Simulation summary

When dolomite (calcium magnesium dicarbonate) is calculated with r2SCAN meta-GGA, the optical permittivity ε_opt is 2.66, the ionic permittivity is 4.82, the n is 1.63, the double refraction is 0.172, the normal-incidence reflectivity from ε_∞ is 0.057 and the electronic polarizability is 9.04 Å³ per formula unit. In experiments on CaMg(CO3)2 (R-3), the refractive index is 1.64 (dolomite, orientation-averaged, visible, relative to air) and the size of the birefringence is 0.179 (dolomite, at 589 nm).
When MgScVS4 (Imma) is calculated with r2SCAN and PBEsol+U, the optical permittivity ε_opt is 7.41, the ionic permittivity is 7.13, the n is 2.72, the double refraction is 0.087, the normal-incidence reflectivity from ε_∞ is 0.214 and the electronic polarizability is 23.3 Å³ per formula unit.
We ran HSE06 hybrid DFT on orthorhombic Cs2SiAs2 (Ibam) and found that its optical permittivity ε_opt is 5.47, its n is 2.34, its double refraction is 0.492, its normal-incidence reflectivity from ε_∞ is 0.161 and its electronic polarizability is 25.0 Å³ per formula unit.
When Cs2NaAu3(CN)6 (P63/mmc) is calculated with r2SCAN meta-GGA, the optical permittivity ε_opt is 3.07, the ionic permittivity is 2.25, the n is 1.75, the double refraction is 0.083, the normal-incidence reflectivity from ε_∞ is 0.075 and the electronic polarizability is 37.8 Å³ per formula unit.
We ran r2SCAN meta-GGA on orthorhombic CdSO4 (anhydrous cadmium sulfate) (Cmcm) and found that its optical permittivity ε_opt is 2.80, its ionic permittivity is 7.03, its n is 1.67, its double refraction is 0.011, its normal-incidence reflectivity from ε_∞ is 0.063 and its electronic polarizability is 7.06 Å³ per formula unit.
When monoclinic NiNb2O6 (nickel(II) niobate) (C2/m) is calculated with r2SCAN+U and HSE06 (remark: has imaginary modes), the optical permittivity ε_opt is 5.40, the n is 2.32, the double refraction is 0.329, the normal-incidence reflectivity from ε_∞ is 0.159, the electronic polarizability is 14.5 Å³ per formula unit and the highest polar longitudinal optical phonon frequency is 844 1/cm.
We ran HSE06 hybrid DFT on orthorhombic holmium manganite and found that its optical permittivity ε_opt is 4.92, its n is 2.22, its double refraction is 0.084, its normal-incidence reflectivity from ε_∞ is 0.143 and its electronic polarizability is 7.58 Å³ per formula unit.
We ran r2SCAN meta-GGA on HfPN3 (C2/c) and found that its optical permittivity ε_opt is 6.23, its ionic permittivity is 13.0, its n is 2.50, its double refraction is 0.148, its normal-incidence reflectivity from ε_∞ is 0.183 and its electronic polarizability is 8.20 Å³ per formula unit.
We ran HSE06 hybrid DFT on Pr(OH)3 (P63/m) and found that its optical permittivity ε_opt is 3.01, its n is 1.74, its double refraction is 0.053, its normal-incidence reflectivity from ε_∞ is 0.072 and its electronic polarizability is 6.60 Å³ per formula unit.
When tetragonal MoLa2O5 (I4/m) is calculated with HSE06 hybrid DFT, the optical permittivity ε_opt is 5.02, the n is 2.24, the double refraction is 0.300, the normal-incidence reflectivity from ε_∞ is 0.147 and the electronic polarizability is 16.7 Å³ per formula unit.
We ran r2SCAN+U and HSE06 on rhombohedral CrNaCs2F6 (R-3m) and found that its optical permittivity ε_opt is 2.25, its ionic permittivity is 3.84, its n is 1.50, its double refraction is 0.005, its normal-incidence reflectivity from ε_∞ is 0.040 and its electronic polarizability is 11.9 Å³ per formula unit.
When monoclinic SrSnP2O8 (C2/m) is calculated with HSE06 hybrid DFT, the optical permittivity ε_opt is 2.70, the n is 1.64, the double refraction is 0.025, the normal-incidence reflectivity from ε_∞ is 0.059 and the electronic polarizability is 13.8 Å³ per formula unit.
We ran r2SCAN+U and HSE06 on perovskite cerium scandate and found that its optical permittivity ε_opt is 4.43, its n is 2.10, its double refraction is 0.013, its normal-incidence reflectivity from ε_∞ is 0.127, its electronic polarizability is 8.37 Å³ per formula unit and its highest polar longitudinal optical phonon frequency is 671 1/cm.
When trigonal Sr3Ga3Ge2TaO14 (P321) is calculated with r2SCAN meta-GGA, the optical permittivity ε_opt is 3.37, the ionic permittivity is 10.6, the n is 1.84, the double refraction is 0.063, the normal-incidence reflectivity from ε_∞ is 0.087 and the electronic polarizability is 32.9 Å³ per formula unit.
When tetragonal TiAgLaO4 (P4/nmm) is calculated with r2SCAN meta-GGA, the optical permittivity ε_opt is 5.27, the ionic permittivity is 25.8, the n is 2.30, the double refraction is 0.033, the normal-incidence reflectivity from ε_∞ is 0.155 and the electronic polarizability is 13.1 Å³ per formula unit.
When K3NaFeCl6 (C2/c) is calculated with r2SCAN+U+rVV10 and HSE06, the optical permittivity ε_opt is 2.57, the ionic permittivity is 3.00, the n is 1.60, the double refraction is 0.005, the normal-incidence reflectivity from ε_∞ is 0.054 and the electronic polarizability is 22.9 Å³ per formula unit. Measurements on K3NaFeCl6 (rinneite, R-3c) find a refractive index of 1.589 (at 589 nm) and a size of the birefringence of 0.001 (single crystal, at 589 nm).
When GaNbF6 (R-3) is calculated with HSE06 hybrid DFT, the optical permittivity ε_opt is 2.43, the n is 1.56, the double refraction is 0.054, the normal-incidence reflectivity from ε_∞ is 0.048 and the electronic polarizability is 10.9 Å³ per formula unit.
When LiH2AsO4 (Pna21) is calculated with r2SCAN meta-GGA, the optical permittivity ε_opt is 2.40, the ionic permittivity is 2.72, the n is 1.55, the double refraction is 0.029, the normal-incidence reflectivity from ε_∞ is 0.047 and the electronic polarizability is 6.86 Å³ per formula unit.
When orthorhombic PtRb2Se2 (Immm) is calculated with HSE06 hybrid DFT, the optical permittivity ε_opt is 5.23, the n is 2.29, the double refraction is 0.833, the normal-incidence reflectivity from ε_∞ is 0.153 and the electronic polarizability is 20.0 Å³ per formula unit.
When cubic BaSi2 (barium silicide) (P4_332) is calculated with HSE06 hybrid DFT, the optical permittivity ε_opt is 20.1, the n is 4.48, the double refraction is 0.000, the normal-incidence reflectivity from ε_∞ is 0.403 and the electronic polarizability is 15.8 Å³ per formula unit.
When monoclinic CsH2PO4 (caesium dihydrogen phosphate) (P2_1) is calculated with r2SCAN meta-GGA, the optical permittivity ε_opt is 2.31, the ionic permittivity is 3.46, the n is 1.52, the double refraction is 0.025, the normal-incidence reflectivity from ε_∞ is 0.043 and the electronic polarizability is 8.53 Å³ per formula unit. In the lab, CsH2PO4 (P21/m) shows a refractive index of 1.524 (at 589 nm, greatest principal value, optical microscopy).
We ran r2SCAN+U and PBEsol+U on orthorhombic SrNi2FeP3O12 (Imma) and found that its optical permittivity ε_opt is 3.61, its ionic permittivity is 5.22, its n is 1.90, its double refraction is 0.052, its normal-incidence reflectivity from ε_∞ is 0.096 and its electronic polarizability is 24.8 Å³ per formula unit.
We ran HSE06 hybrid DFT on beta-Cd2O3H3Cl and found that its optical permittivity ε_opt is 2.78, its n is 1.67, its double refraction is 0.014, its normal-incidence reflectivity from ε_∞ is 0.063 and its electronic polarizability is 11.2 Å³ per formula unit.
When Ag2PbGeS4 (Ama2) is calculated with HSE06 hybrid DFT, the optical permittivity ε_opt is 7.16, the n is 2.68, the double refraction is 0.089, the normal-incidence reflectivity from ε_∞ is 0.208 and the electronic polarizability is 29.3 Å³ per formula unit.